{"formula": "KAuO2", "sg": "Cmcm", "case": "neutral K vacancy, 48-atom cell", "xc": "r²SCAN+D3(BJ)", "total magnetic moment per cell [μ_B]": 1, "maximum site-projected spin moment [μ_B]": 0.043}
{"formula": "sulvanite-type Cu3VTe4", "sg": "P-43m", "case": "Ni substituting for Cu, 1 in 12", "xc": "DFT (PBEsol)", "remark": "doubtful", "total magnetic moment per cell [μ_B]": 0.409, "maximum site-projected spin moment [μ_B]": 0.181}
{"formula": "ferroelectric LiTaO3", "case": "Fe_Li, 1 of 8 replaced", "xc": "DFT (r2SCAN)", "remark": "doubtful: the run may have ended in a false, metastable or unconverged electronic or spin state", "total magnetic moment per cell [μ_B]": 3, "maximum site-projected spin moment [μ_B]": 3.309}
{"formula": "Cd8PS5Te2", "sg": "P1, #1", "case": "two dopants in close proximity", "xc": "DFT (PBEsol)", "remark": "doubtful: the moment doesn't fit the electron count, so bands are partly filled on this k-mesh", "total magnetic moment per cell [μ_B]": 0.595, "maximum site-projected spin moment [μ_B]": 0.135}
{"formula": "Fe2NiTe2", "case": "Ga_Fe in a sheet, 1 of 8 replaced", "xc": "DFT-LDA", "remark": "doubtful", "total magnetic moment per cell [μ_B]": 16.36}
{"formula": "matlockite-type BaFI", "sg": "P4/nmm", "case": "S substituting for I, 25% S", "xc": "optB88-vdW", "total magnetic moment per cell [μ_B]": 1, "maximum site-projected spin moment [μ_B]": 0.819}
{"formula": "wolframite-type ScNbO4", "sg": "P2/c", "case": "Zn substituting for Nb, 1 in 4", "xc": "r²SCAN-L", "total magnetic moment per cell [μ_B]": 3, "maximum site-projected spin moment [μ_B]": 0.680}
{"formula": "stannite-type Cu2HgSnSe4", "case": "vanadium on the Sn site, 1 of 5 replaced", "xc": "DFT (r2SCAN)", "total magnetic moment per cell [μ_B]": 1.068, "maximum site-projected spin moment [μ_B]": 1.563}
{"formula": "Sc2GaAl2N5", "sg": "R3m", "case": "neutral Al vacancy (site 1 of 2), 40-atom cell", "xc": "DFT (PBEsol)", "remark": "doubtful", "total magnetic moment per cell [μ_B]": 0.413, "maximum site-projected spin moment [μ_B]": 0.137}
{"formula": "Be2SSe", "sg": "P-4m2, #115", "case": "As_S, 25% As-doped", "xc": "DFT (r2SCAN)", "remark": "doubtful", "total magnetic moment per cell [μ_B]": 0.375, "maximum site-projected spin moment [μ_B]": 0.103}
{"formula": "MgCdSTe", "sg": "I2_12_12_1, #24", "case": "As_S, 1 of 8 replaced", "xc": "AM05", "total magnetic moment per cell [μ_B]": 1, "maximum site-projected spin moment [μ_B]": 0.266}
{"formula": "hexagonal Ni3In", "case": "Sb_In, 1 of 6 replaced", "xc": "vdW-DF-cx", "remark": "doubtful", "total magnetic moment per cell [μ_B]": 0.018}
{"formula": "Pd9NiSn2", "sg": "P4/mmm, #123", "case": "Al_Sn, 1 of 4 replaced", "xc": "HISS", "remark": "doubtful: the cells may be in different spin or electronic states, so their differences needn't come from the stated change", "total magnetic moment per cell [μ_B]": 3.644}
{"formula": "Ba2FeGe2O7", "sg": "P-42_1m, #113", "case": "neutral V_Ba, simulation box of 48 atoms", "xc": "DFT (PBEsol)", "total magnetic moment per cell [μ_B]": 18, "maximum site-projected spin moment [μ_B]": 3.552}
{"formula": "MnS", "sg": "Cmc2_1, #36", "case": "Sb_S, 1 of 16 replaced", "xc": "DFT (r2SCAN)", "remark": "doubtful", "total magnetic moment per cell [μ_B]": 0.261, "maximum site-projected spin moment [μ_B]": 4.129}
{"formula": "WMo3SSe7", "sg": "P3m1", "case": "Bi substituting for Mo (site 1 of 3), 1 in 12", "xc": "N12", "remark": "doubtful: the moment doesn't fit the electron count, so bands are partly filled on this k-mesh", "total magnetic moment per cell [μ_B]": 1.126, "maximum site-projected spin moment [μ_B]": 0.114}